Computed values

monoclinic Sr2Cu2ThSe5 [C2/m] was studied in HSE06, where its calculated least direct gap equals 1.47 eV.

orthorhombic Hg2CdSeS2 [Cmc21] was studied in r2SCAN+rVV10, where its calculated least direct gap equals 0.25 eV.

rhombohedral Al4C3 [R-3m] was studied in HSE06, where its calculated least direct gap equals 2.88 eV.

rhombohedral BiSbTe2S [R3m] was studied in HSE06+D3, where its calculated least direct gap equals 0.38 eV, its calculated band gap with spin-orbit coupling equals 0.36 eV, its density equals 7.19 g/cm³ and its energy above competing phases equals 4 meV/atom.

triclinic CrAsS3 [P-1] was studied in HSE06, where its calculated least direct gap equals 1.48 eV.

Within HSE06, Mg2SiSe4 [Pnma] is found to have a calculated least direct gap of 3.06 eV and a calculated band gap with spin-orbit coupling of 3.05 eV.

triclinic K4TeO4 [P-1] was studied in HSE06, where its calculated least direct gap equals 3.15 eV.

β-LaSc3(BO3)4 [R32] was studied in HSE06, where its calculated least direct gap equals 6.48 eV.

Na2ZnSiO4 [Pc] was studied in HSE06, where its calculated least direct gap equals 5.31 eV.

Within HSE06, HgZn3O4 [Pmn21] is found to have a calculated least direct gap of 1.23 eV.

monoclinic SrLaMnNbO6 [Pc] was studied in r2SCAN+U, where its calculated least direct gap equals 2.47 eV.

orthorhombic Mg4ZnSe5 [Cmc21] was studied in HSE06, where its calculated least direct gap equals 3.40 eV.